First-principles data

We ran r2SCAN on Sc-site Ti in La3ScZn4 (space group P4/mmm, No. 123) (1 out of 4) and found that its density of states within about 0.4 eV of the Fermi energy is 0.928 states/eV per atom.
We ran r2SCAN on the Sr2VN3 (001) surface (space group C2/c, No. 15) (18.3 Å thin film) and found that its surface energy per unit area is 1.04 J/m2.